Calculated properties

With GGA-PBEsol, we obtain for CoAl3 in P4/mmm (remark: without LO-TO splitting) a top optical phonon of 318 cm-1.